hexagonal La2O3 [P-3m1], vanadium (V, which isn't a vacancy) on La's site
functional: DD-RSH-CAM
distance between V and its nearest neighbor O in the -1 charge state: 2.06 Å
Δr(V) from the lattice site, q = -1: 0.08 Å
distance between V and its nearest neighbor O in the -2 charge state: 2.08 Å
Δr(V) from the lattice site, q = -2: 1.04 Å
distance between V and its nearest neighbor O in the -3 charge state: 2.08 Å
Δr(V) from the lattice site, q = -3: 1.04 Å

wurtzite BeO [P63mc], vanadium (V, which isn't a vacancy) on Be's site
functional: DD-RSH-CAM
distance between V and its nearest neighbor O in the -3 charge state: 1.99 Å
Δr(V) from the lattice site, q = -3: 0.19 Å
distance between V and its nearest neighbor O in the -4 charge state: 2.03 Å
Δr(V) from the lattice site, q = -4: 0.10 Å

ZrO2 [P42/nmc], vanadium (V, which isn't a vacancy) on Zr's site
functional: hybrid DFT (HSE06)
distance between V and its nearest neighbor O in the +1 charge state: 1.73 Å
Δr(V) from the lattice site, q = +1: 0.00 Å
distance between V and its nearest neighbor O in the 0 charge state: 1.83 Å
Δr(V) from the lattice site, q = 0: 0.03 Å
distance between V and its nearest neighbor O in the -1 charge state: 1.98 Å
Δr(V) from the lattice site, q = -1: 0.01 Å

bixbyite Y₂O₃, vanadium dopant on an Y site, 24d site, 6-fold O coordination, mean distance 2.28 Å
functional: DFT (r2SCAN)
distance between V and its nearest neighbor O in the +2 charge state: 1.78 Å
Δr(V) from the lattice site, q = +2: 0.20 Å
distance between V and its nearest neighbor O in the -1 charge state: 2.19 Å
Δr(V) from the lattice site, q = -1: 0.08 Å

rutile TiO₂, vanadium dopant on a Ti site
functional: DFT (r2SCAN)
distance between V and its nearest neighbor O in the 0 charge state: 1.78 Å
Δr(V) from the lattice site, q = 0: 0.13 Å
distance between V and its nearest neighbor O in the -1 charge state: 1.98 Å
Δr(V) from the lattice site, q = -1: 0.00 Å
distance between V and its nearest neighbor O in the -2 charge state: 2.00 Å
Δr(V) from the lattice site, q = -2: 0.00 Å